Formula & System & Functional & Remark & Quadrupole coupling C_Q of ¹⁷O [MHz] & Field-gradient asymmetry η \\
\hline
reduced-density amorphous InGaZnO₄ (ρ = 5.24 g cm⁻³) & O atom (of a hydroxyl; neighbours Zn at 2.01 Å (which has 4 O), In at 2.26 Å (6 O), In at 2.29 Å (3 O); H at 0.972 Å; 0.97 Å from the defect) at interstitial H (charge -1; as a hydroxyl; nearest metals Zn at 2.4 Å, Ga at 2.6 Å, In at 2.6 Å, In at 2.7 Å and Ga at 2.9 Å) & LAK on r²SCAN geometries & such values missed their lab check; a learned potential made the glass; metals trap two of the electrons, and in HSE06 such forms are almost never as stable as charge +1 & -6.51 & 0.39 \\